DFT results

HSE run on GaCuNiLa [R3m], ε = +3% along [1-100], all other strain components zero finished: calculated electronic band gap = 0.0 eV
HSE run on In2RuFeSc2 [Amm2], under uniaxial strain of +2.4% in the [100] direction (remark: doubtful: the k-points may have missed a band edge, or a crossing of bands) finished: calculated electronic band gap = 0.7 eV
DD-RSH-CAM run on ZnMgO2 [P-6m2], +2% equibiaxial strain in (10-10) finished: calculated electronic band gap = 4.5 eV [experimental value: Mg0.5Zn0.5O (alloy): band gap = 4.5 eV (film)]
PBEsol+DMFT run on Zr3Cu2NiGa3 [P-62m] finished: calculated electronic band gap = 0.0 eV
HSE run on In6GaAs3Sb4 [Cm], at 2 GPa finished: calculated electronic band gap = 0.3 eV
HSE12 run on OsNbP [F-43m] finished: calculated electronic band gap = 1.1 eV
rSCAN run on TaTiLaO6 [P-31c], +1% biaxial strain parallel to (0001), zero out-of-plane strain finished: calculated electronic band gap = 3.9 eV
HISS run on Y2In2AlN5 [R-3m] finished: calculated electronic band gap = 3.1 eV